Calculated properties

| Formula | Space group | System | Theory | Surface energy σ [J/m2] |
|---|---|---|---|---|
| Ga3Sc5 | P63/mcm, No. 193 | (10-10) face | GGA-PBE | 1.27 |